DFT results

[DFT (PBEsol)] YScO2S (P4mm): effective mass of electrons = 0.80 m_0
[r2SCAN meta-GGA] Au₂CdSiSe₃Te (Cm): effective mass of electrons = 0.15 m_0
[DFT (PBEsol)] BaPdO₃ (C2/m) (remark: doubtful): effective mass of electrons = 1.07 m_0
[r2SCAN meta-GGA] YLaAl₂O₆ (R3̄): effective mass of electrons = 0.58 m_0
[DFT (PBEsol)] Na₂MgZrSe₄ (P2/m) (remark: doubtful): effective mass of electrons = 0.42 m_0
[r2SCAN meta-GGA] RbLi₂O₃ (Imm2): effective mass of electrons = 0.89 m_0
[DFT (PBEsol)] Ba₃TaN₃ (Cmcm): effective mass of electrons = 0.33 m_0
[r2SCAN meta-GGA] Cd5SeTe4 (R3m): effective mass of electrons = 0.10 m_0
[HSE06 hybrid DFT] FrKBrCl (P2/m): effective mass of electrons = 0.38 m_0
[r2SCAN+D3(BJ)] Rb₂K₂Sr₃CaBi₄ (Fmm2): effective mass of electrons = 0.19 m_0
[r2SCAN meta-GGA] BaSr3Mg2Sb2As2 (Cm) (remark: doubtful: two programs disagree under PBEsol): effective mass of electrons = 0.38 m_0
[r2SCAN meta-GGA] LiYRhBi (F-43m) (remark: doubtful: the gap is so narrow that the bands may be inverted): effective mass of electrons = 0.23 m_0